Simulation summary

At the r2SCAN+rVV10 level, a scandium atom occupying a tungsten lattice site in hexagonal CW (site fraction 1/18) (remark: doubtful: it includes the strain energy of another functional's geometry) shows an energy of substitution of 1.8 eV.

At the PET-OMAD-S (machine-learned potential) level, Al substituting for Ge in TaNb2Ge2 (P4/mbm) (1 in 12) shows an energy of substitution of 0.4 eV.

According to PET-OMat-S (machine-learned potential), Mn substituting for P in AgCu2PS4 (Pmn21) (1 in 4) has an energy of substitution of -0.2 eV.

According to r2SCAN+rVV10, an indium atom occupying a mercury lattice site (site 1 of 2) in mercury zinc telluride Hg2ZnTe3 (P3m1, trigonal) (site fraction 1/8) has an energy of substitution of 0.1 eV.